Computed values

When NbPd [P4/nmm] is calculated with PET-MAD-S 1.6 (machine-learned potential) (remark: without LO-TO splitting), the highest optical phonon frequency at Γ is 229 cm^-1. When C14H20AuF12N2O2 [P2/c] is calculated with rVV10 (remark: without LO-TO splitting), the highest optical phonon frequency at Γ is 3365 cm^-1.